Simulation summary

formula  space group  functional  result
La2PdTe  Cmcm  r²SCAN+rVV10  bandgap calculated with spin–orbit coupling (SOC) 0.00 eV
MgRuIn2  Cmcm  DFT (r2SCAN)  ε′(633 nm) -0.74; imaginary permittivity ε″ at 633 nm 16
LiYI4  P2/m  r²SCAN+rVV10  NN Li–I separation 2.98 Å; NN Y–I separation 2.98 Å
Tb5CuBi3  P-62m  r²SCAN+rVV10  total magnetic moment μ_tot excluding 4f electrons 0.00 μB per formula unit
Cu2VO3(AsO4)  Cm  DFT (r2SCAN)  magnetic moment 0.00 μB per atom
SrRh2Zn2  I4/mmm  DFT (r2SCAN)  Bader partial charge averaged over Sr sites 1.38 e; Bader partial charge averaged over Rh sites -0.81 e; Bader partial charge averaged over Zn sites 0.12 e
Na2AlF5  Cmcm  DFT (r2SCAN)  effective mass of electrons along the crystallographic a axis 0.62 m_0; b-axis electron effective mass 0.62 m_0; effective electron mass in the c direction 0.63 m_0
Gd3ONSe2  C2/m  DFT (r2SCAN)  shear modulus of elasticity 42.3 GPa; Young modulus 107 GPa; Poisson ratio (ν) 0.26; calculated density 7.30 g/cc; incompressibility K 69.4 GPa; universal anisotropy index A^U 1.0